Calculated properties

TiPtAl3 in I4/mmm, no. 139
functional: r2SCAN meta-GGA
maximum local moment m_max: 0.59 Bohr magnetons
volume magnetization μ_0M: 0.00 T
magnitude of the spin polarisation of the Fermi-level density of states: 0.0 %
energy gain of the FM state over the most stable alternative spin configuration: -29 meV per magnetic atom

HfBBi in Cmcm
functional: a learned potential, which relaxed it where DFT didn't
relaxed volume (MLIP only): 18.86 A^3/atom
E_form (relaxed and evaluated with an ML potential): -0.542 eV/atom
energy relative to competing phases after MLIP-only relaxation: 112 meV atom⁻¹

ZrPt5P(001) surface in P4/mmm, no. 123
functional: RPBE
E_ads(H) from RPBE: -0.13 eV

Cs4LiSiO4 in P-1
functional: DFT (PBE)
volume: 40.8 A^3/atom

AlMoReO8 in Cm, no. 8
functional: r2SCAN meta-GGA
enthalpy of formation: -2.20 eV/atom

TlGaSi3As4(010) surface in C2/m, no. 12
functional: r²SCAN+rVV10
ionisation potential from a semi-local functional: 4.61 eV
semilocal electron affinity χ = E_vac − E_C: 4.06 eV

LuInO3 in R-3, no. 148
functional: r2SCAN meta-GGA
volume: 13.3 A^3/atom

Sc2RuIn(001) surface in P4/mmm, no. 123
functional: r²SCAN+rVV10
specific surface energy: 1.34 J/m^2

ErLuCl6(11-1) surface in C2/c, no. 15
functional: r²SCAN+rVV10
adsorption energy of CO calculated with this run's functional: -0.69 eV

ZrSnBr6 in P312, no. 149, neutral Va_Br defect
functional: r²SCAN+rVV10
vacancy-induced change in total magnetic moment: 1 Bohr magnetons

LuSc4N5(0001) surface in R-3m, no. 166
functional: r2SCAN meta-GGA
vacuum work function: 2.30 eV

UTiO5 in Pbcm, no. 57
functional: r²SCAN+rVV10
volume: 13.2 A^3/atom

Sn–vacancy pair in polar HfO2 (four-coordinated vacancy site, Δμ(O) = −3 eV)
functional: VASP (HSE06 single points, Freysoldt)
trap depth of the first electron: 2.94 eV
vertical trap depth of the first electron: 4.56 eV
effective correlation energy U: -0.443 eV

Mg2GeSe4(001) surface in I-4, no. 82
functional: r²SCAN+rVV10
ionisation potential from a semi-local functional: 6.90 eV
semilocal electron affinity χ = E_vac − E_C: 4.70 eV

LuTcO5 in I-4
functional: r²SCAN+rVV10
D_calc: 5.42 g/cm3
energy relative to competing phases: 138 meV atom⁻¹
cohesive energy: 5.83 eV/atom

LiTiTe2 in P-3m1, face: (0 0 1)
functional: PET-OMat, on slabs that it relaxed and DFT didn't
weighted surface energy of the Wulff shape (slabs relaxed by MLIP only): 0.30 J/m^2
Wulff area fraction of the predominant crystal form, from slabs optimized solely with a machine-learned interatomic potential: 66 %
Wulff shape flatness (slabs relaxed with an MLIP only): 1.19
equilibrium morphology elongation from slabs optimized solely with a machine-learned force field: 1
sphericity of the equilibrium crystal shape (MLIP-only slab relaxation): 0.91
Wulff-shape A_{001}/A_total (MLFF-only slab relaxation): 2 %

Pd2CuAg4Au2 in C2/m
functional: r²SCAN+rVV10
enthalpy of formation: -0.06 eV/atom

PbMgCl6 in R3, no. 146
functional: r²SCAN+rVV10
D_calc: 3.54 g/cm3
cohesive energy: 2.99 eV/atom

GaIn3As4 on GaInAs2 (ε = −1.2%) with cation-first stacking
functional: VASP (PBE)
remark: positive if it keeps its carrier in the second material
offset between the valence band maxima: -0.0432 eV
conduction band edge discontinuity at the interface: -0.0625 eV

Th8S7 in Fm-3m
functional: DFT (PBE)
enthalpy of formation: -1.68 eV/atom

Be-doped GaAs (10^19.5 cm⁻³) grown at 480 °C with an anion share of 0.5
functional: VASP (PBEsol)
log₁₀ of the valence-band hole concentration in cm⁻³: 19.50
log10 of the solid solubility limit in atoms/cm³: 20.33
thermodynamic supersaturation: -0.313 eV

Bi2ClF5 in Immm, no. 71
functional: r2SCAN meta-GGA
D_calc: 7.14 g/cm3
energy relative to competing phases: 18 meV atom⁻¹

TlOF (thallium(III) oxide fluoride) in Pbcm, no. 57
functional: r²SCAN+rVV10
net spin moment: 0.00 μ_B/atom

CaRu6P4 in P-6m2, no. 187
functional: r2SCAN meta-GGA
D_calc: 8.36 g/cm3
energy relative to competing phases: 22 meV atom⁻¹
cohesive energy: 5.57 eV/atom
DOS(E_F): 0.40 per eV per atom